NaNi3GaO5 (P2/m) was studied in r²SCAN, where its density ρ equals 6.06 g/cm^3, its formation energy with respect to competing phases equals 32 meV atom⁻¹ and its cohesive energy per atom equals 4.70 eV/atom.
Within rev-vdW-DF2, SO3Cl2 (P21) is found to have a density ρ of 2.09 g/cm^3 and a formation energy with respect to competing phases of 110 meV atom⁻¹.
AuCs6SbTe (P-6, #174) was studied in r²SCAN+rVV10, where its density ρ equals 4.57 g/cm^3, its formation energy with respect to competing phases equals 33 meV atom⁻¹ and its cohesive energy per atom equals 2.25 eV/atom.
AlBa3Sb3 (Cmce, #64) was studied in r²SCAN+rVV10, where its density ρ equals 4.96 g/cm^3, its formation energy with respect to competing phases equals -29 meV atom⁻¹ and its cohesive energy per atom equals 3.82 eV/atom. Experiment gives AlBa3Sb3 (Cmce) a density of 4.998 g/cm³ (orthorhombic, calculated from the unit cell, X-ray diffraction).